Computed values

NaAg2SnF8 [P2/m] was studied in r2SCAN+rVV10, where its distance to the next valence band of its spin equals 0.30 eV.
Within r2SCAN+U+rVV10, Fe2InBr8 [Cm] is found to have a distance to the next valence band of its spin of 0.09 eV.